* ordered Hf0.5Ti0.5Te2 (P2/m): r2SCAN+rVV10 modulus of elasticity in shear 20.3 GPa, Young's modulus (Y) 49.2 GPa, ν 0.21, calculated density 7.02 g/cm³, K 25.9 GPa, AU 1.4
* Ge4 Ni1 Pd3 Y2 (P-4m2): r2SCAN modulus of elasticity in shear 26.1 GPa, Young's modulus (Y) 73.2 GPa, ν 0.40, calculated density 7.90 g/cm³, K 123 GPa, AU 1.4
* Cu1 Ga1 Pd4 (Cmmm): r2SCAN modulus of elasticity in shear 56.8 GPa, Young's modulus (Y) 154 GPa, ν 0.35, calculated density 11 g/cm³, K 175 GPa, AU 1.5
* W13Mo3 (Amm2): r2SCAN modulus of elasticity in shear 156 GPa, Young's modulus (Y) 400 GPa, ν 0.29, calculated density 17.5 g/cm³, K 311 GPa, AU 0.04
* Al1 Li1 Mo2 O8 (P-1): r2SCAN modulus of elasticity in shear 39.4 GPa, Young's modulus (Y) 99.8 GPa, ν 0.27, calculated density 3.92 g/cm³, K 60.3 GPa, AU 1.5; vs lab value: density 3.81 g/cm³ (single crystal, X-ray density, X-ray diffraction)
* As1 Ba1 N1 (P-6m2): r2SCAN+rVV10 modulus of elasticity in shear 15.6 GPa, Young's modulus (Y) 41.4 GPa, ν 0.33, calculated density 4.82 g/cm³, K 40.8 GPa, AU 2.8
* Ta2RuPtSn2 (I-42d): r2SCAN modulus of elasticity in shear 75.8 GPa, Young's modulus (Y) 200 GPa, ν 0.32, calculated density 12.5 g/cm³, K 183 GPa, AU 0.03
* Sb2SeS2 (R-3m): r2SCAN+rVV10 modulus of elasticity in shear 21.6 GPa, Young's modulus (Y) 54.0 GPa, ν 0.25, calculated density 5.07 g/cm³, K 31.7 GPa, AU 1.4
* Co5 Sn7 (I4mm): r2SCAN modulus of elasticity in shear 65.5 GPa, Young's modulus (Y) 161 GPa, ν 0.23, calculated density 8.80 g/cm³, K 97.4 GPa, AU 0.21
* omega-FeCu2Al7: r2SCAN modulus of elasticity in shear 79.8 GPa, Young's modulus (Y) 197 GPa, ν 0.23, calculated density 4.29 g/cm³, K 123 GPa, AU 0.12; vs lab value: density 4.3 g/cm³ (tetragonal, β(FeCu))
* S3 Sc1 Sr2 (P-3m1): r2SCAN modulus of elasticity in shear 44.1 GPa, Young's modulus (Y) 108 GPa, ν 0.23, calculated density 3.72 g/cm³, K 66.5 GPa, AU 0.67
* monoclinic GdAl3(BO3)4 (C2): r2SCAN modulus of elasticity in shear 90.8 GPa, Young's modulus (Y) 237 GPa, ν 0.30, calculated density 4.33 g/cm³, K 193 GPa, AU 0.64
* In3 Pd1 Pt12 (P4/mmm): r2SCAN modulus of elasticity in shear 61.1 GPa, Young's modulus (Y) 168 GPa, ν 0.38, calculated density 18.2 g/cm³, K 226 GPa, AU 0.32
* Al1 In2 P3 (I-4m2): r2SCAN modulus of elasticity in shear 39.0 GPa, Young's modulus (Y) 99.8 GPa, ν 0.28, calculated density 4.06 g/cm³, K 75.4 GPa, AU 0.57
* Pd2PtCu6 (C2/m): r2SCAN modulus of elasticity in shear 52.0 GPa, Young's modulus (Y) 142 GPa, ν 0.37, calculated density 11.4 g/cm³, K 179 GPa, AU 1.7
* S1 Se2 Sr3 (P-3m1): r2SCAN+rVV10 modulus of elasticity in shear 32.5 GPa, Young's modulus (Y) 79.8 GPa, ν 0.23, calculated density 4.28 g/cm³, K 49.1 GPa, AU 0.63